Computed values

Compound	Case	Functional	Remark	Result
As in place of one Rh atom in the top plane of the stepped Rh(211) surface	-	RPBE on rescaled rev-vdW-DF2 geometries	the same calculation in rev-vdW-DF2 missed its lab check on pure metals	formation energy of substitutional As at the Rh site relative to AsH3(g) − 3/2 H2(g) and Rh(s) -2.52 eV; energy of the impurity at this site relative to the same kind of site 4.5 Å deep (negative means more stable here) -2.22 eV
S_Al in CuAl2(001) (θ phase, Al termination, depth 2.3 Å)	S moves off-site on relaxation	RPBE on rescaled rev-vdW-DF2 geometries	the same calculation in rev-vdW-DF2 missed its lab check on pure metals; metastable, as the impurity lies over 1 eV lower away from the site	substitution energy of S for Al (S referenced to gas-phase H2S minus H2, Al to solid Al) 1.06 eV; energy of the impurity at this site relative to the same kind of site 4.7 Å deep (negative means more stable here) 0.05 eV
one Cl atom filling a single Al vacancy 4.2 Å beneath the Al/Ru-terminated (110) facet of RuAl	-	BEEF-vdW on rescaled rev-vdW-DF2 geometries	the same calculation in rev-vdW-DF2 missed its lab check on pure metals	substitution energy of Cl for Al (Cl referenced to gas-phase HCl minus ½ H2, Al to solid Al) 5.15 eV
In_W defect 3.1 Å beneath the Si-terminated surface of tetragonal WSi2(112)	-	rev-vdW-DF2	this method missed its lab check on pure metals; metastable, as a structure with a displaced host atom lies lower	formation energy of substitutional In at the W site relative to InH3(g) − 3/2 H2(g) and W(s) 1.36 eV; energy of the impurity at this site relative to the same kind of site 5.1 Å deep (negative means more stable here) -0.57 eV